Computed values

With r²SCAN shifted to the HSE06 gap, we obtain for LiMgVO4 [Cmcm] a refractive index na at 589 nm of 1.94, a RI at 589 nm (along b) of 2.01 and a refractive index along the c axis at 589 nm of 2.00. With r²SCAN+rVV10 shifted to the HSE06 gap, we obtain for Ga2Te2Se [Cc] a n (λ = 589 nm, E at 18° to c) of 3.25, a RI at 589 nm (along b) of 3.42 and a refractive index at 589 nm for light polarized at 48° to a of 3.61. With r²SCAN shifted to the HSE06 gap, we obtain for RbHgPd2F8 [P-1, No. 2] a n (λ = 589 nm, E at 8° to c) of 1.22, a refractive index at 589 nm for light polarized at 34° to a of 1.71 and a refractive index at 589 nm in a direction 42° from the b axis of 1.89. Calculations on Ti2O(PO4)2 [P-1] with r²SCAN shifted to the HSE06 gap yield a n (λ = 589 nm, E at 29° to c) of 1.74, a refractive index at 589 nm for light polarized at 26° to a of 1.75 and a refractive index at 589 nm in a direction 54° from the b axis of 1.84. With r²SCAN shifted to the HSE06 gap, we obtain for CsAsOF4 [P21/c, No. 14] a refractive index at 589 nm for light polarized at 25° to a of 1.50, a RI at 589 nm (along b) of 1.51 and a n (λ = 589 nm, E at 19° to c) of 1.52. Calculations on Rb3YbV2O8 [P-3m1, No. 164] with r²SCAN shifted to the HSE06 gap yield a refractive index at 589 nm (E ⊥ c) of 1.72 and a refractive index along the c axis at 589 nm of 1.75. With r²SCAN shifted to the HSE06 gap, we obtain for Sr2Bi2O7 [Imma, No. 74] a refractive index na at 589 nm of 2.36, a RI at 589 nm (along b) of 2.34 and a refractive index along the c axis at 589 nm of 2.34. Calculations on C10H14CoN8O2 [P-1, No. 2] with r²SCAN+rVV10 shifted to the HSE06 gap yield a n (λ = 589 nm, E at 17° to c) of 1.55, a refractive index at 589 nm for light polarized at 38° to a of 1.60 and a refractive index at 589 nm in a direction 10° from the b axis of 1.81. With r²SCAN+U shifted to the HSE06 gap, we obtain for AgMnO2 [Cmcm, No. 63] a refractive index na at 589 nm of 2.75, a RI at 589 nm (along b) of 2.42 and a refractive index along the c axis at 589 nm of 2.46. With r²SCAN shifted to the HSE06 gap, we obtain for Ba2RhO3F [P4/nmm] a refractive index at 589 nm (E ⊥ c) of 3.14 and a refractive index along the c axis at 589 nm of 2.38. With r²SCAN shifted to the HSE06 gap, we obtain for LiSc2Cl6 [R3, No. 146] a refractive index at 589 nm (E ⊥ c) of 1.92 and a refractive index along the c axis at 589 nm of 3.16. With r²SCAN shifted to the HSE06 gap, we obtain for Th2N2Po [I4/mmm, No. 139] a refractive index at 589 nm (E ⊥ c) of 3.69 and a refractive index along the c axis at 589 nm of 3.11. Calculations on Lu4Sc2C3S3 [C2/c, No. 15] with r²SCAN shifted to the HSE06 gap yield a refractive index na at 589 nm of 3.28, a RI at 589 nm (along b) of 3.29 and a n(589 nm, E ⊥ ab) of 3.64. Calculations on P4S3 [Pnma] with r²SCAN+rVV10 shifted to the HSE06 gap yield a refractive index na at 589 nm of 2.52, a RI at 589 nm (along b) of 2.46 and a refractive index along the c axis at 589 nm of 2.58. Calculations on C7H12N2O6 [P21] with r²SCAN+rVV10 shifted to the HSE06 gap yield a RI at 589 nm (along b) of 1.51, a refractive index at 589 nm for light polarized at 39° to a of 1.79 and a n (λ = 589 nm, E at 26° to c) of 1.83. Calculations on Cd2Fe(PO4)2 [P-1] with r²SCAN+U shifted to the HSE06 gap yield a n (λ = 589 nm, E at 35° to c) of 1.74, a refractive index at 589 nm for light polarized at 29° to a of 1.76 and a refractive index at 589 nm in a direction 51° from the b axis of 1.77.